DFT results

The (001) surface of Ti6C2O [P42/mnm] (13.7 Å film) was studied in r2SCAN+D3(BJ)-ATM, where its electronic DOS in a window of about ±0.2 eV centered on the Fermi energy equals 0.691 states/eV per atom.